{"formula": "rhombohedral Ba4RhO6", "sg": "R-3c", "case": "(10-11) surface, top layer a half-occupied layer of Ba, then O, from the bulk band edges", "xc": "HSE06", "remark": "The ionisation energy lies outside the usual range, so it may be wrong", "electron affinity [eV]": 0.96}
{"formula": "monoclinic barium bismuthate", "sg": "C2/m", "case": "(001) surface, top layer a half-occupied layer of Bi, then 2 O, from the bulk band edges", "xc": "HSE06", "electron affinity [eV]": 3.12}
{"formula": "SrIr2P2", "sg": "P3221", "case": "(0001) surface, ending in half a plane of Ir over P, from the bulk band edges", "xc": "HSE06", "electron affinity [eV]": 3.45}
{"formula": "monoclinic Cd2Zn2TeSe3", "sg": "C2", "case": "(11-1) surface, top layer ZnSe, then CdSe, from the bulk band edges", "xc": "HSE06", "electron affinity [eV]": 4.24}